r²SCAN predicts that orthorhombic Co2C (space group Pnnm, No. 58) has a largest atomic moment of 0.69 μB, a magnetisation of 0.00 T, a size of the spin polarisation at Fermi level of 0.00 % and a lead of parallel spins over the best other order of -19 meV per magnetic atom.

HSE06 predicts that Hg3In2Se6 (space group R3) has a calculated least direct gap of 0.95 eV.

r²SCAN+rVV10 gives orthorhombic GeI3(111) surface (space group Pnma, No. 62) a surface energy of 0.12 J/m².

r²SCAN+rVV10 predicts that trigonal CdPtTeO6 (space group P-31c, No. 163) has a bulk modulus of 140 GPa.

r²SCAN gives triclinic Pr2Mo4O15 (space group P-1, No. 2) a shear modulus of 21 GPa and a Young's modulus of 55 GPa.

r²SCAN predicts that trigonal Ca2MnF6(0001) surface (space group P-3m1, No. 164) has a surface energy of 0.45 J/m².

r²SCAN, harmonic predicts that orthorhombic Y2Ru (space group Pnma, No. 62) has a lowest optical phonon at Γ (negative if imaginary) by r2SCAN of 11 cm⁻¹, a highest phonon at Γ without the LO shift by r2SCAN of 184 cm⁻¹, a lowest phonon among the waves that double the cell (negative if imaginary) by r2SCAN of -20 cm⁻¹, a most imaginary phonon (negative, or 0 if there is none) by r2SCAN of -20 cm⁻¹ and a top of the phonon spectrum by r2SCAN of 193 cm⁻¹.

r²SCAN predicts that orthorhombic MnFeB3(151) surface (space group Cmcm, No. 63) has a surface energy of 2.10 J/m².

r²SCAN+U predicts that monoclinic Ca3Mo2O7 (space group Cc, No. 9) has a shear modulus of 68 GPa and a Young's modulus of 177 GPa.

r²SCAN+U predicts that monoclinic MnAsO4 (space group P21/c, No. 14) (remark: not an altermagnet) has a spin polarisation of a current along its best direction of 0.00 %, a largest altermagnetic splitting of 0.00 eV and a mean altermagnetic splitting of 0.000 eV.

r²SCAN+rVV10 gives Ag2CuTaTe4 (space group P-42m) a formation energy of -0.25 eV per atom.

r²SCAN+rVV10 predicts that TiSbTe (space group Immm) has a volume of 23.0 Å³ per atom.

r²SCAN+rVV10 predicts that In2GeSb2 (space group C2/m) has a calculated band gap of 0.00 eV.

r²SCAN gives orthorhombic NbVNi (space group Amm2, No. 38) a calculated band gap of 0.00 eV.

Measurements on W2C (Pbcn) find a band gap of 0 eV (orthorhombic, metallic, no gap). PBEsol+DMFT at 600 K with a fixed double counting, paramagnetic gives W2C (space group Pbcn) a paramagnet's gap by DMFT of 0.0 eV, a mass enhancement by DMFT of 1.09, an electronic heat capacity coefficient γ by DMFT, per formula unit of 3.7 mJ/(mol K²), a largest instantaneous local moment along one axis by DMFT of 1.71 μB and a paramagnet's largest lasting local moment along one axis by DMFT of 0.03 μB.

r²SCAN predicts that monoclinic CuAlSeS (space group Cc, No. 9) has a net magnetic moment of 0.00 μB per atom.

the RPA on formation and cohesion (on r²SCAN's orbitals) predicts that rhombohedral SrMg(CO3)2 (space group R-3, No. 148) has a cohesive energy by the RPA of 5.53 eV per atom and a formation energy by the RPA of -2.348 eV per atom.

r²SCAN predicts that monoclinic Hf2MnSi2 (space group C2/m, No. 12) has a volume of 16.1 Å³ per atom.

r²SCAN predicts that tetragonal MnCo5Zn4 (space group P4/mmm, No. 123) has a volume of 12.0 Å³ per atom.

r²SCAN gives orthorhombic Zn4MnSe4S (space group Imm2, No. 44) a density of 4.90 g/cm³, an energy above competing phases of 13 meV/atom and a cohesive energy of 3.11 eV/atom.

the RPA on formation and cohesion (on r²SCAN's orbitals) predicts that Fe11Si5 (space group Pm-3m) has a cohesive energy by the RPA of 4.52 eV per atom and a formation energy by the RPA of -0.226 eV per atom.

r²SCAN+rVV10 gives orthorhombic Hg2CdTe2S (space group Cmc21, No. 36) a shear modulus of 14 GPa and a Young's modulus of 37 GPa.

r²SCAN gives Ti3C2N (space group P-3m1) a volume of 9.9 Å³ per atom.

r²SCAN+rVV10 gives tetragonal Li2SrSiSe4(101) surface (space group I-42m, No. 121) a surface energy of 0.63 J/m².

AFQMC on cohesion (with the RPA's size correction) predicts that Ag2BeGeS4 (space group I-4) has a cohesive energy by AFQMC of 3.737 eV per atom and a share of the cohesive energy that comes from correlation of 42 %.

r²SCAN predicts that tetragonal Au2RhIn (space group P4/mmm, No. 123) has a shear modulus of 27 GPa and a Young's modulus of 75.3 GPa.

r²SCAN predicts that the (111) surface of NaSCN (space group Pnma) has a surface energy of 0.17 J/m².

r²SCAN predicts that orthorhombic Ho3AlC3 (space group Pnma, No. 62) (remark: 4f levels left out) has a calculated least direct gap of 0.15 eV.

r²SCAN gives trigonal Sr2SiO4 (space group P-3m1, No. 164) a bulk modulus of 75 GPa.

r²SCAN gives TbMn2Ge2 (space group I4/mmm) a shear modulus of 53 GPa and a Young's modulus of 132 GPa.

AFQMC on cohesion (against r²SCAN) gives wurtzite ZnTe a correction by AFQMC to the cohesive energy of 0.03 eV per atom.

r²SCAN+rVV10 predicts that Sr2HfS4 (space group Pbam) has a net magnetic moment of 0.00 μB per atom.